gaseous InClBr2, name: dibromochloroindium by ωB97X-D3(BJ) -> vibrational zero-point energy 0.074 eV
gaseous ZrCp(NMe2)⁻, quartet, anion of: (cyclopentadienyl)(dimethylamido)zirconium by ωB97X-D3(BJ) (remark: a ground state's spin is unsure) -> vibrational zero-point energy 4.427 eV
gaseous V(OMe), name: methoxovanadium by ωB97X-D3(BJ) -> vibrational zero-point energy 1.113 eV, minimum harmonic frequency ω_min 81 cm⁻¹, largest harmonic wavenumber 3081 cm⁻¹
gaseous IrHCl⁻, triplet, anion of: chlorohydridoiridium by ωB97X-D3(BJ) -> vibrational zero-point energy 0.191 eV
gaseous CHF2CN⁻, doublet, much stretched, anion of: difluoroacetonitrile by ωB97X-D3(BJ) (remark: the ion is at best metastable) -> vibrational zero-point energy 0.726 eV, minimum harmonic frequency ω_min 122 cm⁻¹, largest harmonic wavenumber 3294 cm⁻¹
gaseous Fe(OH)(Me-amd)⁺, sextet, cation of: (N,N'-dimethylacetamidinato)(hydroxo)iron by ωB97X-D3(BJ) -> vibrational zero-point energy 3.926 eV
gaseous SnF2⁻, doublet, anion of: tin difluoride by ωB97X-D3(BJ) -> vibrational zero-point energy 0.070 eV
gaseous SnMe2(OMe), name: methoxodimethyltin by ωB97X-D3(BJ) -> vibrational zero-point energy 3.079 eV
gaseous GeMeEt, name: ethyl(methyl)germanium by ωB97X-D3(BJ) -> vibrational zero-point energy 2.725 eV
gaseous SiMe2Ph, name: dimethyl(phenyl)silicon by ωB97X-D3(BJ) -> vibrational zero-point energy 4.512 eV
gaseous PCl2(NHMe)⁺, doublet, cation of: dichloro(methylamino)phosphine by ωB97X-D3(BJ) -> vibrational zero-point energy 1.617 eV
gaseous AlH2(NiPr2)⁻, doublet, anion of: (diisopropylamido)dihydridoaluminium by ωB97X-D3(BJ) (remark: the ion is at best metastable) -> vibrational zero-point energy 5.636 eV
gaseous BF3(PMe3)⁺, doublet, in loosely held pieces, cation of: trifluoro(trimethylphosphine)boron by ωB97X-D3(BJ) -> vibrational zero-point energy 3.436 eV
gaseous GeF4⁺, doublet, cation of: germanium tetrafluoride by ωB97X-D3(BJ) -> vibrational zero-point energy 0.242 eV, minimum harmonic frequency ω_min 146 cm⁻¹, largest harmonic wavenumber 906 cm⁻¹
gaseous In(CF3), name: (trifluoromethyl)indium by ωB97X-D3(BJ) -> vibrational zero-point energy 0.330 eV, minimum harmonic frequency ω_min 93 cm⁻¹, largest harmonic wavenumber 1166 cm⁻¹
gaseous Cu(C2H4), name: (ethylene)copper by ωB97X-D3(BJ) -> vibrational zero-point energy 1.428 eV, minimum harmonic frequency ω_min 118 cm⁻¹, largest harmonic wavenumber 3263 cm⁻¹
gaseous SiHBr3⁻, doublet, anion of: tribromosilane by ωB97X-D3(BJ) -> vibrational zero-point energy 0.304 eV, minimum harmonic frequency ω_min 61 cm⁻¹, largest harmonic wavenumber 2197 cm⁻¹
gaseous GeH2Et2, name: diethylgermane by ωB97X-D3(BJ) -> vibrational zero-point energy 4.019 eV
gaseous P(iPr)Cl2⁻, doublet, anion of: dichloro(isopropyl)phosphine by ωB97X-D3(BJ) -> vibrational zero-point energy 2.628 eV
gaseous Ta(CF3)F4, name: tetrafluoro(trifluoromethyl)tantalum by ωB97X-D3(BJ) -> vibrational zero-point energy 0.612 eV
gaseous PdCpF⁺, doublet, cation of: (cyclopentadienyl)fluoropalladium by ωB97X-D3(BJ) -> vibrational zero-point energy 2.339 eV
gaseous Ru(acac)2(CO)⁻, doublet, anion of: bis(acetylacetonato)(carbonyl)ruthenium by ωB97X-D3(BJ) -> vibrational zero-point energy 6.373 eV
gaseous MoBr2(CO)3⁻, doublet, anion of: dibromotricarbonylmolybdenum by ωB97X-D3(BJ) -> vibrational zero-point energy 0.718 eV
gaseous GeH2Br, name: bromogermyl radical by ωB97X-D3(BJ) -> vibrational zero-point energy 0.413 eV
gaseous GeBrI3, name: bromotriiodogermane by ωB97X-D3(BJ) -> vibrational zero-point energy 0.094 eV, minimum harmonic frequency ω_min 58 cm⁻¹, largest harmonic wavenumber 336 cm⁻¹
gaseous TaCl2Br⁻, quartet, anion of: bromodichlorotantalum by ωB97X-D3(BJ) -> vibrational zero-point energy 0.065 eV
gaseous C2H⁻, singlet, anion of: ethynyl radical by ωB97X-D3(BJ) -> vibrational zero-point energy 0.402 eV
gaseous SbH2(NCO), name: dihydrido(isocyanato)antimony by ωB97X-D3(BJ) -> vibrational zero-point energy 0.743 eV, minimum harmonic frequency ω_min 42 cm⁻¹, largest harmonic wavenumber 2336 cm⁻¹
gaseous RhBr(CO)2, name: bromodicarbonylrhodium by ωB97X-D3(BJ) -> vibrational zero-point energy 0.482 eV, minimum harmonic frequency ω_min 62 cm⁻¹, largest harmonic wavenumber 2211 cm⁻¹
gaseous CF3CH=CF2⁻, doublet, anion of: 1,1,3,3,3-pentafluoropropene by ωB97X-D3(BJ) -> vibrational zero-point energy 1.039 eV
gaseous ZrOCl2⁻, doublet, anion of: dichlorooxozirconium by ωB97X-D3(BJ) -> vibrational zero-point energy 0.115 eV
gaseous MoCl5(NHMe)⁺, doublet, cation of: pentachloro(methylamido)molybdenum by ωB97X-D3(BJ) (remark: the ion is at best metastable) -> vibrational zero-point energy 1.655 eV